Compound	Space group	Functional	Remark	Maximum zone-center phonon frequency (no LO-TO splitting) [cm⁻¹]
BrCl₃Li₄	R3̄m, #166	PET-OMat-S (machine-learned potential)	without LO-TO splitting	382
NbOSe	P63mc	PBE+D3(BJ)	without LO-TO splitting	462